Crystal  Symmetry  System  Functional  Aluminum-27 nuclear quadrupole coupling eQV_zz/h [MHz]  Atomic spin population (Voronoi partitioning) [electrons]
wurtzite aluminum nitride  P6_3mc  S dopant on a N site adjacent to an Al vacancy defect (SN–VAl), charge 0, spin 1, about Cs symmetry, nucleus: Al with 4 N at 1.87 to 1.89 Å, 1.88 Å from the atom with the most spin, mean of 2 alike  PBEsol on HSE06 geometries  3.14  0.002
α-Al2O3  R-3c  Pd on Al's site, charge -1, spin 1, about C3 symmetry, nucleus: Al with 6 O at 1.89 to 1.95 Å, 2.68 Å from the atom with the most spin  DD-PBE0 on HSE06 geometries  2.12  -0.004